Formula  Case  Theory  Remark  Total energy difference, heaped or upright configuration minus flat-lying configuration [eV]
a 2-atom Al cluster on bare rutile TiO2(110)  unreacted with the surface  PBEsol  the same calculation in r2SCAN+rVV10 missed its lab check; an atom lies within the surface; the lowest form lies wholly beneath the top layer; the two forms lie at unlike depths, so it's no preference of shape; depends on the slab's thickness  3.87
Bi_6 cluster supported on a MoTe2 monolayer  unreacted with the surface  rev-vdW-DF2  the same calculation in r2SCAN+rVV10 missed its lab check; the flat form isn't level  -1.57